Computed values

[PBEsol] CdHfN2 [R-3m], -1.6% biaxial strain in the (0001) plane: strain-induced change in total energy = 8.932 meV per atom, half-trace of the in-plane stress tensor (compression negative) = -7.316 GPa
[r2SCAN] GaN₂Sc [P2/m, monoclinic], +1.2% (100) biaxial strain: strain-induced change in total energy = 4.128 meV per atom, half-trace of the in-plane stress tensor (compression negative) = 5.143 GPa
[PBEsol+D3] CSi [Cmmm, orthorhombic], shear strain of +4.5% between the [010] and [100] directions: strain-induced change in total energy = 0.985 meV per atom, shear stress τ = 0.519 GPa
[AM05] MgO₂ [Pa3̄, cubic], (001) plane strained biaxially by -3%, remaining dimensions unchanged: strain-induced change in total energy = 18.69 meV per atom, half-trace of the in-plane stress tensor (compression negative) = -11.11 GPa
[N12] Be4Se3O [P-43m], +1% uniaxial strain along [110]: strain-induced change in total energy = 0.695 meV per atom, uniaxial stress (+ tensile, − compressive) = 1.805 GPa
[PET-OMat-S (machine-learned potential)] MgNi₃S₄ [P4̄3m, cubic], shear strain of +1.5% between the [001] and [110] directions: strain-induced change in total energy = 0.149 meV per atom, shear stress τ = 0.190 GPa
[PBEsol] AlInN₄Sc₂ [Pm, monoclinic], +2% strain along the [010] axis, no transverse cell relaxation: strain-induced change in total energy = 4.010 meV per atom, uniaxial stress (+ tensile, − compressive) = 4.750 GPa
[MEAM (force field)] B2 NiMn [Pm-3m], +4.5% uniaxial strain along [001]: strain-induced change in total energy = -12.44 meV per atom, uniaxial stress (+ tensile, − compressive) = -8.286 GPa
[r2SCAN] AgAlSe₂ [P3m1, trigonal], +1.5% strain along the [11̄00] axis, no transverse cell relaxation: strain-induced change in total energy = 1.482 meV per atom, uniaxial stress (+ tensile, − compressive) = 1.513 GPa
[r²SCAN+D3(BJ)] K2NaLiSSe [Pmm2], +1% biaxial strain in the (100) plane: strain-induced change in total energy = 0.874 meV per atom, half-trace of the in-plane stress tensor (compression negative) = 0.555 GPa
[PET-MAD-S 1.6 (machine-learned potential)] Y4HfZrN6 [C2/m], -2.4% biaxial strain in the (001) plane: strain-induced change in total energy = 19.72 meV per atom, half-trace of the in-plane stress tensor (compression negative) = -10.01 GPa
[r2SCAN] HfO₂ [P4₂/nmc, tetragonal], (100) plane strained biaxially by +2.4%, remaining dimensions unchanged: strain-induced change in total energy = 15.33 meV per atom, half-trace of the in-plane stress tensor (compression negative) = 8.537 GPa
[PBEsol] hexagonal La2O3 [P-3m1], +1.5% uniaxial strain along [11-20]: strain-induced change in total energy = 0.996 meV per atom, uniaxial stress (+ tensile, − compressive) = 1.373 GPa
[MACE-MPA-0 (machine-learned potential)] CdMg₂O₆Zn₃ [P3m1, trigonal], +0.8% (101̄0) biaxial strain: strain-induced change in total energy = 1.094 meV per atom, half-trace of the in-plane stress tensor (compression negative) = 2.049 GPa
[non-SCC DFTB (tight binding)] beta-cristobalite O₂Si [I4̄2d, tetragonal], shear strain of +3.6% between the [110] and [001] directions: strain-induced change in total energy = 1.459 meV per atom, shear stress τ = 0.939 GPa
[r2SCAN] GaAlN2 [P3m1], +2.4% biaxial strain in the (10-10) plane, other dimensions held: strain-induced change in total energy = 18.25 meV per atom, half-trace of the in-plane stress tensor (compression negative) = 10.79 GPa